Computed values

According to PET-MAD-S 1.6+D3(BJ) (machine-learned potential), the neutral v(Se) defect (site 2 of 2) in gamma-InSe (space group R3m) (28-atom simulation cell, In-rich chemical potentials) has a formation energy of 1.38 eV.

According to PBE+D3(BJ), ordered TiCl₁.₅Br₁.₅ (space group Cm) has a volume of 24.8 Å³ per atom.

At the revPBE level, the neutral v(Mo) defect in HfMoN₂ (space group P6̄m2) (simulation box of 36 atoms) shows an average DOS within approximately ±0.4 eV of the Fermi level of 0.476 states/eV per atom.

At the rev-vdW-DF2 level, the (10-11) surface of Li2AgGe (space group R-3m) (7.7 Å film) (remark: doubtful: it includes the strain energy of another functional's geometry) shows a surface energy of 1.03 J/m2.

According to LDA, a (001) slab of orthorhombic CaCl₂ (space group Pnnm) (10.3 Å thick) has a calculated band gap of 4.79 eV. When bulk CaCl2 (Pnnm) is measured, the band gap is 10.5 eV (single crystal, XPS and quantum yield).

At the PBE+D3(BJ) level, ordered Sc₂Se₁.₅Te₁.₅ (space group P2/m) shows a volume of 25.9 Å³ per atom.

At the HSE06 level, a (100) slab of Li₂ScInO₄ (space group I4̄m2) (8.5 Å thick) shows an ionization potential of 6.09 eV.

At the PBE level, the neutral v(Au) defect in Na₄MgAu (space group I422) (24-atom cell, μ_i = μ_i(pure element)) (remark: doubtful: it includes the strain energy of another functional's geometry) shows a formation energy of 1.46 eV.

According to PBEsol, the Li(Mg) defect in MgMnN₂ (space group I4̄2d) (25% Li-doped) (remark: doubtful) has an average DOS within approximately ±0.4 eV of the Fermi level of 0.575 states/eV per atom.

At the PBEsol level, Ge substituting for Si in Mo6AlSi (space group Pm-3) (1 in 4) (remark: doubtful: it includes the strain energy of another functional's geometry) shows a substitution energy E_sub of 0.63 eV.

At the PBE level, RuGeS (space group Pmn2₁) shows a unit cell dimension a of 2.974 Å, a lattice constant b of 5.359 Å and a cell parameter along the c axis of 6.086 Å.

According to PBE, the In(Ga) defect in CuPt-ordered Ga₀.₅Al₀.₅As (1-in-7 replacement) has a unit cell dimension a of 4.081 Å, a cell parameter along the c axis of 19.98 Å, an average distance from the impurity site to the 4 nearest atoms of 2.638 Å and a volume change per atom of 1.546 %.

According to HSE06@PBE, the (110) surface of zinc-blende CdTe (space group F-43m) (11.5 Å film) has a calculated lowest direct bandgap of 2.024 eV. Experimentally, bulk CdTe (F-43m) has a band gap of 1.44 eV (298 K).

According to PBE, the neutral Te(S) defect in CdHgSTe (space group P3m1) (36-atom cell, μ_i = μ_i(pure element)) has a formation energy of -0.01 eV.

According to PBEsol, Mo2GaC MAX phase (space group P63/mmc) has an average DOS within approximately ±0.4 eV of the Fermi level of 0.571 states/eV per atom.

At the revTPSS level, the S(N) defect (next to 6 Sc) in ordered Sc₀.₇₅Al₀.₂₅N (space group R3̄m) (25% S-doped) shows a calculated widest band gap in the vicinity of the Fermi level of 0.267 eV and a calculated gap between the highest occupied and lowest unoccupied levels of 0.000 eV.

According to BLYP, a neutral F interstitial in MgZnO2 (space group P3m1) (36-atom cell, from the pure elements) (remark: doubtful: it includes the strain energy of another functional's geometry) has a formation energy of 0.01 eV.

At the HSE06@PBE level, a (010) slab of GaAl₄AsSb₄ (space group P1) (4.3 Å thick) shows an E_vac − E_CBM of 3.48 eV.

At the PET-OMat-S (machine-learned potential) level, a (101̄0) slab of Al₅GaN₆ (space group P31m) (14.1 Å thick) shows a surface energy of 2.25 J/m2.

At the HSE06 level, a (101̄0) slab of R8 Si (space group R3̄) (H-passivated thin film, t = 6.1 Å) shows an E_vac − E_CBM of 3.28 eV.

At the WC level, the neutral v(C) defect (next to 1 Si and 3 W) in WSiC₂ (space group P3m1) (36-atom cell, μ_i = μ_i(pure element)) (remark: doubtful: it includes the strain energy of another functional's geometry) shows a formation energy of 0.33 eV.

According to PBE, the P(Se) defect (next to 3 Cd and 1 Zn) in CdZnSSe (space group P3m1) (1-in-8 replacement) has a unit cell dimension a of 4.081 Å, a cell parameter along the c axis of 13.63 Å, an average distance from the impurity site to the 4 nearest atoms of 2.463 Å and a volume change per atom of -1.044 %.

According to PBE, Ba₂SrSi₆N₂O₁₂ (space group P3) (remark: doubtful: it includes the strain energy of another functional's geometry) has an enthalpy of mixing ΔH_mix from the P3̄ end members Ba₃Si₆N₂O₁₂ and Sr₃Si₆N₂O₁₂ of 2.654 meV/atom.

At the PW91 level, the neutral v(Al) defect in BaLaAl₂Si₂ (space group P6/mmm) (36-atom cell, μ_i = μ_i(pure element)) (remark: doubtful: it includes the strain energy of another functional's geometry) shows a formation energy of 1.53 eV.

At the PBEsol level, a (101̄0) slab of LaScO₃ (space group P6₃/mmc) (12.9 Å thick) shows an average nearest-neighbor distance of 2.104 Å, a height difference between the highest and lowest nuclei in the film of 11.82 Å and a smallest interatomic separation of 1.963 Å.

According to PBEsol, the (010) surface of Li2ScBiS4 (space group C2/m) (5.7 Å film) has an ionization potential of 4.97 eV.

According to AM05, a (110)-oriented slab of InP (~8 Å thick, outermost In replaced by Y) has an ionization potential of 4.26 eV.

At the RPBE level, the I(Te) defect (site 2 of 6) in a sheet of BiSb₃Te₆ (1-in-12 replacement) (remark: doubtful) shows a work function φ of 3.95 eV.

At the PET-OMAD-S+D3(BJ) (machine-learned potential) level, a two-dimensional (2D) nanosheet of W₂Mo₂S₇Se (space group Pm) (1L) shows an E_f of -0.85 eV/atom.

At the PBE+D3(BJ) level, the neutral In(Ga) defect (next to 1 In and 3 S) in InGa₃Se₂S₂ (space group P3m1) (simulation box of 32 atoms) shows an avg. 1NN radial relaxation around the defect (+ outward, − inward) of 0.128 Å and a largest displacement of a host atom of 0.188 Å.

At the PBEsol level, a (110) slab of MgLiBi (space group F4̄3m) (6.9 Å thick) (remark: doubtful: the reference from which the result counts may be unsound) shows a surface energy of 0.48 J/m2.

According to PBEsol, Hf₇TaC₅ (space group Cm) has a mean bond length at the Hf site for 3-fold coordination of 2.258 Å and a mean bond length at the Ta site for 3-fold coordination of 2.177 Å.